optB86b-vdW run on orthorhombic W2Ru3PtNi2 [Fmmm] (remark: doubtful: it includes the strain energy of another functional's geometry) finished: formation energy referenced to the P4/mmm phases of WRu2Ni and WPt2Ni = -26.34 meV per atom